Simulation summary

Within r2SCAN, a free-standing [110] nanowire (d = 0.55 nm) of Al3Sc (scandium trialuminide) (Pm-3m) (8 atoms per unit cell, composition Al6Sc2) is found to have a fractional coordination loss 1 − ⟨Z⟩/Z_bulk of the ideal cut (neighbors within 3.47 Å) of 46 % and a proportion of under-coordinated atoms in the unrelaxed, as-cut geometry of 100 %.